Computed values

Compound & Space group & Functional & Unit-cell edge length a [Å] & c-axis length [Å] & D_calc [g/cm3] & Average nearest-neighbor distance [Å] & Average interlayer distance d [Å] & experimental value \\
\hline
NbSe₂ (niobium diselenide) & P6₃/mmc & PBE+D3(BJ) & 3.423 & 12.57 & 6.532 & 2.594 & 6.284 & a = 3.449 Å (2H), density 6.3 g/cm³ \\